Computed values

surface-fluorinated wurtzite ZnO(101̄0), θ(F) = 11.9 nm⁻², ligand transfer F* + BI3 → I* + BFI2, which hands I to a top Zn atom (originally bonded to 4 F and 1 O), 1.34 nm² cell; r2SCAN+rVV10 (remark: the product has a lower form; the surface is metastable, as it has a lower form); new I–Zn bond length in the product: 2.69 angstrom